a-SiO_x with x = 1.75 (simulation cell: Si40O70), reaction Si-Si + H2O → Si-OH + H-Si of one molecule with one Si-Si bond, minimum from a search over such bonds by PBE0-D3(BJ) on r²SCAN+rVV10 geometries (remark: the same calculation in r2SCAN+rVV10 missed its lab check on reaction energies; the glass is a bond-switching model) → reaction energy relative to the gas-phase molecule and the pristine glass (negative = exothermic) -0.59 eV
non-crystalline Al2O3 with 7.2 surface OH groups per square nanometer, reaction O-H* + MoO2Cl2 → O-MoO2Cl* + HCl at a full inhibitor layer of methanesulfonic acid (bound by MeSO3H + OH* → CH3SO3* + H2O; 3.6 per nm²), less one molecule per cell,, 1.11 nm² slab cell, gas phase at 10 Pa by transition-state theory on optB88-vdW//r²SCAN+rVV10 (remark: not checked against measurements; one patch of a glass that a learned potential made; the slab has a lower form; with estimated vibrations) → k_B T² d ln k/dT for the reaction from the adsorbed state at 400 °C 1.27 eV, log10 of the forward rate constant from the adsorbed state (s⁻¹) at 400 °C 3.7, log10 of the reactive sticking coefficient at 400 °C -4.3